Compound	Space group	Case	Method	Remark	Result
rhombohedral H6IrLa	R-3m	fixed LaCrH6 cell	HSE06+BSE	-	index of refraction at 589 nm (excitons included) 2.728
triclinic C10H14O4Ni	P-1	-	r2SCAN+rVV10+SOC	doubtful	directionally averaged hole effective mass (harmonic mean) 3.523 m_e
trigonal Pb2SSe3Sn2	P3m1	-	SOGGA11	-	me* 0.20 m_e
orthorhombic Ni3PdPtY	Imma	-	DFT (PBEsol)	-	average volume per atom 14.8 Å³/atom